DFT results

Task: estimate the r2SCAN+D3(BJ)-ATM result for Li substituting for Cu in delafossite LaCuO2 [R-3m] (1 in 8).
Answer: substitution energy -1.9 eV

Task: estimate the SevenNet-0 (machine-learned potential) result for the neutral point defect V(Cr) in CrPd₃Ti₄ [P4/mmm] (32 atoms per supercell, pure elements as reference).
Answer: formation energy 1.7 eV

Task: estimate the DFT-r2SCAN result for the point defect B(C) (site 3 of 4) in C₄Si₃Ta [P3m1] (1 out of 16).
Answer: substitution energy 1.0 eV

Task: estimate the DFT-r2SCAN result for the point defect Hf(Sn) in stannite Cu₂HgSe₄Sn [I-42m] (1 out of 4).
Answer: calculated gap between filled and empty levels 0.000 eV